PBEsol predicts that orthorhombic CaB$_4$O$_7$ in Cmcm (+3.6% isotropic strain within the (001) plane) has a calculated energy band gap of 6.33 eV.